We ran HSEsol on substitutional Ta on the Zr site (Ta(Zr)) (14-fold site) in intermetallic Zr6CoGa2 [P-62m, hexagonal] (dopant: Ta, 5.56%) and found that its N(E) within ~0.4 eV of E_F is 0.773 states/eV per atom.

When a neutral missing Ir atom (v(Ir)) in intermetallic Hf2TaIr [P4/mmm, tetragonal] (supercell of 32 atoms) is calculated with HSE06, the N(E) within ~0.4 eV of E_F is 0.687 states/eV per atom.

When substitutional Lu on the Y site (Lu(Y)) (site 1 of 3) in intermetallic Y7Rh3 [P63mc, hexagonal] (substituted fraction x = 1/28) is calculated with HISS, the N(E) within ~0.4 eV of E_F is 0.814 states/eV per atom.

When scandium aluminum nitride (Sc4AlN3) [P63/mmc, hexagonal] is calculated with BEEF-vdW, the N(E) within ~0.4 eV of E_F is 0.268 states/eV per atom.

When a neutral Sn-on-Pt antisite in Hf6PtSn [Pm-3] (32-atom cell) is calculated with SCAN+rVV10, the N(E) within ~0.4 eV of E_F is 0.785 states/eV per atom.

When intermetallic RuCo2Ni3Al6 [Pmm2, orthorhombic] is calculated with PBEsol, the N(E) within ~0.4 eV of E_F is 0.458 states/eV per atom, the spin polarization P close to the Fermi level is 0.52 % and the maximum spin magnetic moment on a single atom is 0.093 μB.

We ran HISS on neutral antisite Sn on the Ag sublattice (Sn(Ag)) (10-fold site) in intermetallic Ag12In6Sn [R-3, rhombohedral] (supercell of 38 atoms) and found that its N(E) within ~0.4 eV of E_F is 0.240 states/eV per atom.

When a neutral missing Rh atom (v(Rh)) in magnesium rhodium platinum boride (MgRh2PtB) [P4/mmm, tetragonal] (supercell of 30 atoms) is calculated with HSE06, the N(E) within ~0.4 eV of E_F is 0.430 states/eV per atom.

We ran r2SCAN on a neutral Al vacancy in Ti4CrAlN2 [P-6m2] (32-atom cell) and found that its N(E) within ~0.4 eV of E_F is 0.552 states/eV per atom, its spin polarization P close to the Fermi level is 12.08 %, its M_tot per cell is 15.16 μB and its maximum spin magnetic moment on a single atom is 3.152 μB.

We ran HSE03 on substitutional Bi on the As site (Bi(As)) (next to 3 Pd and 6 Zr) in zirconium palladium arsenide (ZrPdAs) [P31m, trigonal] (substituted fraction x = 1/9) (remark: doubtful: the average over energy may be far from the value at the Fermi level itself, and can even change the other way) and found that its N(E) within ~0.4 eV of E_F is 0.528 states/eV per atom.

We ran r2SCAN+SOC on Ir substituting for Ga in V2GaC [P63/mmc] (1 in 8) and found that its N(E) within ~0.4 eV of E_F is 0.550 states/eV per atom.

When substitutional Ca on the Co site (Ca(Co)) in D019 MoCo3 (substituted fraction x = 1/18) is calculated with PBEsol, the N(E) within ~0.4 eV of E_F is 1.010 states/eV per atom, the spin polarization P close to the Fermi level is -1.54 %, the M_tot per cell is 2.558 μB and the maximum spin magnetic moment on a single atom is 0.318 μB.

When neutral antisite S on the Se sublattice (S(Se)) (site 2 of 5) in TaSn2SSe5 [P3m1, trigonal] (supercell of 36 atoms) is calculated with r2SCAN+D3(BJ), the N(E) within ~0.4 eV of E_F is 0.234 states/eV per atom.

When intermetallic Pd2AgSn [P4/mmm, tetragonal] is calculated with LDA, the N(E) within ~0.4 eV of E_F is 0.460 states/eV per atom.

When tetragonal Nb4N3 is calculated with r2SCAN+SOC, the N(E) within ~0.4 eV of E_F is 0.376 states/eV per atom.

We ran HSE12s on neutral antisite Al on the Ru sublattice (Al(Ru)) in intermetallic LaRuPd2Al4 [R-3m, rhombohedral] (supercell of 32 atoms) and found that its N(E) within ~0.4 eV of E_F is 0.358 states/eV per atom.

We ran PBEsol on substitutional Pt on the In site (Pt(In)) in hexagonal Ni3In (substituted fraction x = 1/6) and found that its N(E) within ~0.4 eV of E_F is 1.283 states/eV per atom, its spin polarization P close to the Fermi level is -17.72 % and its maximum spin magnetic moment on a single atom is 0.202 μB.

When Mg12PdIn3 [P4/mmm] is calculated with SCAN+rVV10, the N(E) within ~0.4 eV of E_F is 0.365 states/eV per atom.

When substitutional Rh on the Co site (Rh(Co)) in C15 NbCo2 (substituted fraction x = 1/16) is calculated with LDA, the N(E) within ~0.4 eV of E_F is 1.536 states/eV per atom.

We ran LDA on HfCu2Al [P63/mmc] and found that its N(E) within ~0.4 eV of E_F is 0.359 states/eV per atom.

When Br substituting for S (site 5 of 8) in TaNb2WS8 [R3m] (1 in 24) is calculated with OFR2, the N(E) within ~0.4 eV of E_F is 0.505 states/eV per atom.

When intermetallic RuPtNi2Al4 [P4mm, tetragonal] is calculated with HSE06, the N(E) within ~0.4 eV of E_F is 0.268 states/eV per atom.

We ran PBEsol on intermetallic TaW2Al [Immm, orthorhombic] and found that its N(E) within ~0.4 eV of E_F is 0.923 states/eV per atom, its Hill shear modulus is 51.69 GPa, its Hill-averaged Young's modulus is 144.3 GPa, its ν_VRH is 0.396, its polycrystalline longitudinal sound velocity is 4.455 km/s and its polycrystalline shear wave velocity is 1.851 km/s.

When Ag2SbTe2Se [Cmc21, orthorhombic] is calculated with PBEsol, the N(E) within ~0.4 eV of E_F is 0.599 states/eV per atom.